DFT results

As_Ga near the Al2O3/As-terminated GaAs(001) interface (5.2 Å into GaAs from interface 2, lower As-terminated (001) GaAs against Al2O3, site bonded to 4 As) was studied in HISS (remark: one site in one model; shallow levels aren't counted), where its equilibrium trap charge state with the Fermi level at E_v of GaAs equals 2 e and its stable defect charge state at E_F = E_C of GaAs equals 0.00 e.